DFT results

compound & symmetry & case & functional & IP [eV] \\
\hline
(110) zinc-blende SiGe surface & F-43m & d_slab = 9.9 Å, hydrogen termination & DFT-LDA & 4.54 \\
GeSi3 & Pmn21 & (100) surface, 7.8 Å film, hydrogen-capped & DFT-LDA & 4.55 \\